Simulation summary

P-decorated Σ9 (114)[1-10] symmetric tilt grain boundary in fcc Ir, solute concentration per unit boundary area: 0.8 nm⁻² / DFT (PBEsol) (remark: the same calculation in r2SCAN missed its lab check; a lower structure may exist) / lowest segregation energy E_seg,min with respect to the most stable solute site in bulk Ir (negative if bound): -2.12 eV
regular Al-O bond near the a-Al₂O₃/a-SiO₂ interface, 0.1 Å into the amorphous Al2O3 from interface 2, total charge 0, reaction: Al-O + H2 → Al-H + H-O / r2SCAN meta-GGA (remark: one path at one site in one model; the bonds that change differ from those named; not checked against measurements) / energy difference between final and initial states, E_f − Ei: 0.87 eV
hydroxyl-terminated wurtzite ZnO(0001) with bridging OH at a surface density of 5.6 nm⁻², surface O atom (bonded to H and Zn, and to Ga of the adsorbate; 0.6 Å above the adsorbate-free surface's top heavy atom) beside the adsorbed product of the step O-H* + Ga(NMe2)3 → O-Ga(NMe2)2* + HNMe2, areal coverage of 0.92 per square nanometer / r2SCAN ΔSCF on r2SCAN+rVV10 geometries (remark: its lab check passed, but had no case like this; the slab has an unscreened polarization field; the slab's own field lowers the top's lines by roughly 0.2 eV against the substrate's; the product may have lower forms) / O 1s binding energy (referenced to the vacuum level of the adsorbate-free surface, calibrated to one measured line): 535.05 eV / O 1s binding energy shift relative to the substrate peak: 1.77 eV / initial-state contribution to the substrate-referenced oxygen 1s binding-energy shift: 0.57 eV
amorphous HfO₂ on an amorphous InGa₃Zn₂O₈ substrate, Ga atom (bonded to 5 O at 1.84 to 2.08 Å; 2.5 Å from the defect's centre; 5.7 Å into the amorphous InGa3Zn2O8 from the other interface) at an O vacancy with added 2 H (charge +4; 6.2 Å into the amorphous InGa3Zn2O8 from the interface) in a stack / HSE06 hybrid DFT (remark: one small model of the interface; includes a wider rearrangement of the stack; atoms move off their sites; the passivant doesn't stay bonded at the defect) / IAO atomic charge of gallium in the electronic ground state: 1.08 e
the aqueous cleavage of the Si-N bond of Si(NH2)(OH)2-NHSiH3 (a cluster model of silicon nitride) by H3PO4 with H3O⁺, 3 further explicit waters, etchant at 1 mol/L, its parts already together, associative path / r2SCAN-D4/SMD//B3LYP-D4 (remark: this method missed its lab check) / reactant-complex free energy at 25 °C, referenced to the free reactants: -32.5 kJ/mol / ΔG‡(TS1) vs. separated reactants (Si–O formation, 25 °C): -10.1 kJ/mol / ΔG(INT1, adduct) at 25 °C relative to separated reactants: -40.4 kJ/mol / Gibbs free energy of the second transition state (H transfer) relative to the separated reactants at 25 °C: -26.3 kJ/mol / G_rel of intermediate 2 (adduct, 25 °C, reference: reactants at infinite separation): -53.5 kJ/mol / Gibbs free energy change from the isolated reactants to transition state 3 (silicon–nitrogen bond scission) at 25 °C: -39.3 kJ/mol
bare molybdenum (110) substrate, gain peak (mostly the bend of CH bonded to two C, Mo and Pt) in the infrared difference spectrum (after less before, reacting groups only, field normal to the surface, 20 cm-1 line width) of the step Pt(MeCp)Me3 → Pt(MeCp)Me2* + Me*, in-plane cell area of 1.1 nm² / r2SCAN+rVV10 (remark: not checked against measurements; other bonds also changed, which the equation doesn't show; the product may have lower forms) / increase in infrared intensity per cell (equivalent single line of the same height): 3.0 km/mol
clean C54-TiSi₂(001) slab, N atom (bonded to 2 C and Hf, and to Ti of the surface; one of 2 alike) of intact adsorbed Hf(NEtMe)4, areal coverage of 0.64 per square nanometer / RPBE ΔSCF on r2SCAN+rVV10 geometries (remark: its lab check passed, but had no case like this; the thin slab distorts; the surface is metastable, as it has a lower form) / N 1s binding energy (referenced to the Fermi level, calibrated to one measured line): 398.29 eV
initially bare Al(111), then modified (added F: 4.8 per nm²), recoil ejection of AlF from the surface, kick along the outward normal to the group AlF as a whole, which has 3 Al-F bonds to the surface and whose Al lies 1.63 Å below the highest atom, 0.83 nm² cell at 0 K / r2SCAN+rVV10 on r2SCAN geometries (remark: the same calculation in r2SCAN missed its lab check on differences between elements' cohesive energies) / unrelaxed removal energy of neutral AlF (all atoms fixed): 6.99 eV
α-quartz silicon dioxide (P3₂21, No. 154), Zr_{Si}-Oᵢ pair, charge +1, spin 1/2, about C1 symmetry, nucleus: Zr with 6 O at 1.89 to 2.52 Å, part of the defect, 2.32 Å from the atom with the most spin / r2SCAN on HSE06 geometries / CQ(⁹¹Zr): -64.7 MHz / Voronoi spin population of the atom: -0.005 electrons
bare ZrN(100), ordered monolayer of the carboxylic acid C13H26O2 (R-COOH → RCOO* + ½ H2, R = dodecyl) / optB88-vdW on rev-vdW-DF2 geometries (remark: this kind of calculation missed its lab check) / most favourable monolayer density in terms of energy per molecule (of 3.18, 3.82 and 4.77): 3.82 molecules/nm²
In–N bond cleavage by aqueous HF in [In(OH)₃–NH₂]⁻ (a cluster model of InN in alkaline solution), explicit solvation by 3 further H2O, 1 mol dm⁻³ etchant, mechanism in which the metal first coordinates the new ligand / DLPNO-CCSD(T)/CBS//B3LYP-D4 plus ωB97M-V/SMD solvation (remark: this method missed its lab check; includes the metal's uptake of water; the metal may hold too few waters) / G_rel of the product complex (25 °C, reference: infinitely separated reactants): -66.5 kJ/mol
aluminum arsenide (AlAs), Cu_{Al} center, ground-state structure at each charge state q / DD-r2SCAN (remark: the spin is unsure; not checked against measurements) / V_rel (q = 0): -3.6 Å³ / lower bound over defect orientations of the formation energy change per unit tensile biaxial strain in the (001) plane, defect charge 0: -14 meV/% / biaxial strain coefficient of the defect formation energy ((001) plane, tensile positive), highest value over all orientations, charge state 0: 35 meV/% / minimum ∂E_form/∂ε over orientations, uniaxial tension along [110] with lateral relaxation, charge state 0: -40 meV/% / maximum ∂E_form/∂ε over orientations, uniaxial tension along [110] with lateral relaxation, charge state 0: 26 meV/%
HfZrO4 (Pc), Si on Hf's site next to a vacancy of O, on the O site with 2 Hf + 1 Zr neighbours at a mean 2.11 Å, net spin 1 μB at charge +1 and 0 μB at charge 0, in a metastable form at charge +1 / HISS (remark: it has rearranged away from the named sites; one charge is never the lowest (negative U); such barriers missed their lab check, and real ones can be far lower) / classical e⁻ capture barrier (CCD curve crossing, q_initial = +1): 0.40 eV / nonradiative electron capture barrier in the Marcus approximation, charge state +1 before capture: 0.35 eV
H₃O⁺-promoted hydrolysis in water of the Hf-O bond in HfF₃-OSi(OH)₃, a cluster model of hafnium silicate, 3 more waters included explicitly, 1 mol dm⁻³ etchant, proceeds by hydrolysis / ωB97M-V/SMD//B3LYP-D4 (remark: this method missed its lab check; the change with temperature is unreliable; B3LYP-D4 and ωB97M-V disagree, so the saddle may be misplaced; the metal has fewer neighbors than in many solids, so may react far more easily than its film; the metal may hold too few waters; ωB97M-V's barriers on metals are below measured ones; forms with a further bridge, which can be much lower, were left out) / free energy of activation ΔG_act (80 °C, max. rise from reactants or any prior minimum): 10.7 kJ/mol / log10 of the Eyring rate constant per bond (s⁻¹) at 80 °C and 1 M etchant: 11.3 / free energy of activation ΔG_act (160 °C, max. rise from reactants or any prior minimum): 11.4 kJ/mol / log10 of the Eyring rate constant per bond (s⁻¹) at 160 °C and 1 M etchant: 11.6
elementary step Ru(dmpd)2* → Ru(CH₃C(CH₂)CHC(CH₂)CH₂)(dmpd)* + H* on CO-precovered Ru(10-15) (5.9 CO/nm²), 1.69 nm² cell, dmpd: 2,4-dimethylpentadienyl / harmonic transition-state theory on r2SCAN+rVV10//rev-vdW-DF2 (remark: the same calculation in rev-vdW-DF2 missed its lab check on clean surfaces' barriers; may be too fast, as any rise to the separated fragments isn't counted) / log10(kf/s⁻¹) at 200 °C: 10.6 / log10(kf/s⁻¹) at 300 °C: 11.0 / log10(kf/s⁻¹) at 400 °C: 11.3
a-Si₃N₄ with F and NH (rearranged structure), one impact of a neutral 25 eV He atom, normal incidence, aim point 0.1 Å from the highest-lying Si, line–atom distances 0.69 Å (F, 0.6 Å above top) and 0.10 Å (Si, 0.8 Å below top), 0 K slab, depth = distance below the highest host atom, negative when above / r2SCAN molecular dynamics (remark: one trajectory, not a mean; a learned potential made the glass) / projectile's kinetic energy 0.4 fs into the simulation: 24.99 eV / projectile's kinetic energy 2.2 fs into the simulation: 24.92 eV / projectile's kinetic energy 4.1 fs into the simulation: 23.92 eV / projectile's kinetic energy 6.1 fs into the simulation: 16.50 eV / projectile's kinetic energy 7.1 fs into the simulation: 12.25 eV / projectile's kinetic energy 8.7 fs into the simulation: 14.82 eV
beta-gallium(III) oxide, Ca_{Ga}-V_{Ga} pair, Ga sites with 4 O at avg. 1.84 Å and 6 O at avg. 2.00 Å, spin moment 2 μB for charge +2 and 1 μB for charge +1, metastable state at charges +2 and +1 / HSE06 hybrid DFT (remark: one charge is never the lowest (negative U); the same atoms are lower as another defect; may be a broken-symmetry spin state; the carrier changes its orbital on the way; the host also self-traps holes; from an extrapolated curve; such barriers missed their lab check, and real ones can be far lower) / classical hole capture barrier at charge +1 from the configuration coordinate diagram: 0.20 eV / non-radiative hole-capture barrier by Marcus theory, starting from charge state +1: 0.21 eV
aqueous reaction of HF with WO₂(OH)-NHWO₂OH (a model cluster for the oxidised surface of tungsten nitride) that breaks the W–N bond, explicit solvation by 3 further H2O, 1 mol dm⁻³ etchant, mechanism in which the metal first coordinates the new ligand / ωB97M-V/SMD//B3LYP-D4 (remark: this method missed its lab check; in ωB97M-V/SMD it lies below a neighboring minimum, so is no barrier from that side; includes the metal's uptake of water; the metal may hold too few waters; forms with a further bridge, which can be much lower, were left out) / ΔG(separated reactants → TS2) for W–N bond cleavage with transfer of hydrogen at 25 °C: -30.9 kJ/mol
Mo-doped cubic SrTiO₃ (Pm-3m) with 3.7% of the Ti sites substituted (6.2×10²⁰ cm⁻³), periodic array of neutral dopants, at the undoped r2SCAN lattice, site symmetry 4/mmm, no spin-orbit coupling / TASK on r2SCAN geometries (remark: not checked against measurements; another form is close in energy, and other methods may prefer it) / net magnetic moment per dopant: 2 μ_B / magnetic moment of the molybdenum atom: 1.34 μ_B / magnetic moment on the nearest neighbors of Mo: -0.05 μ_B
a-In–Ga–Zn–O with cation ratio In:Ga:Zn = 1:1:2, H atom (neighbours In at 1.73 Å (which has 5 O); nearest O at 2.55 and 2.68 Å) at an O vacancy holding two H (charge 0; as two H on metals; the missing O was bonded to 2 In and 2 Zn; nearest metals Zn at 1.8 Å, In at 2.2 Å, In at 2.4 Å, Zn at 2.6 Å and Ga at 3.3 Å) / HSE06 on r2SCAN geometries (remark: such values missed their lab check, which had only other elements; a learned potential made the glass) / C_Q(²H): 0.060 MHz / ηQ: 0.04
a-In–Ga–Zn–O with cation ratio In:Ga:Zn = 3:2:1, O atom (neighbours Ga at 1.83 Å (which has 4 O), Zn at 2.00 Å (5 O), In at 2.38 Å (6 O), In at 2.38 Å (5 O); 2.33 Å from the defect) at an O vacancy (charge +2; the missing O was bonded to 1 In, 1 Ga and 2 Zn; nearest metals Ga at 2.3 Å, Zn at 2.3 Å, Zn at 2.5 Å, In at 2.6 Å and Zn at 3.1 Å) / HSE06 on r2SCAN geometries (remark: such values missed their lab check; a learned potential made the glass; the sign means little, as η is near 1) / NQCC C_Q for ¹⁷O: 3.62 MHz / ηQ: 0.86
surface step HCOOH* + Cl* → HCOO* + HCl* on an Rh(211) slab carrying 5.6 preadsorbed Cl atoms per nm², in-plane cell area 1.07 nm² / harmonic transition-state theory on rev-vdW-DF2 (remark: this method missed its lab check on clean surfaces' barriers; the saddle has no imaginary mode on a rigid slab) / log10 of the forward rate constant in site⁻¹ s⁻¹ at 200 °C and unit coverages: 6.8 / log10 of the forward rate constant in site⁻¹ s⁻¹ at 300 °C and unit coverages: 7.6 / log10 of the forward rate constant in site⁻¹ s⁻¹ at 400 °C and unit coverages: 8.2 / log10 of the reverse rate constant in s⁻¹ at 300 °C, per site at unit coverages: 10.6
Co/Si-terminated CoSi(100) precovered with 1.9 (EtCp) per nm², with SiH₃N(CH₃)₂ adsorbed, in-plane cell area 1.56 nm² / rev-vdW-DF2 (remark: an adsorbed state may be short-lived; it may split as it lands) / nearest surface Si distance from adsorbate N: 1.99 Å / nearest surface Co distance from adsorbate Si: 2.23 Å / shortest bond between an Si atom of the adsorbate and an Si atom of the surface: 2.74 Å / nearest surface Co distance from adsorbate H: 1.51 Å / longest intra-adsorbate C-N bond length: 1.48 Å / intramolecular N–Si bond length of the adsorbed species: 1.87 Å
germanium (Ge), Si_{Ge}-V_{Ge} pair, net magnetization 0 μB (q = 0), 1 μB (q = -1), metastable geometry for q = -1 / DD-r2SCAN (remark: the spin is unsure; the pair isn't bound at some charges; depends on the cell's size) / (-/0) thermodynamic transition level above the valence band edge: 0.20 eV / (-/0) thermodynamic transition level below the conduction band edge: 0.50 eV